Calculated properties

ordered Hf₀.₅Zr₀.₅O₂ (space group Pc), Au incorporated on the Hf sublattice (Au_Hf), net spin 0 μB at charge -3 and 1 μB at charge -4 by DD-r2SCAN (remark: it has rearranged away from the named sites; one charge is never the lowest (negative U); from an extrapolated curve; such barriers missed their lab check, and real ones can be far lower) => Eb,n (classical, CC diagram, q = -3 before capture) 0.16 eV, electron capture barrier from Marcus theory (initial charge state -3) 0.13 eV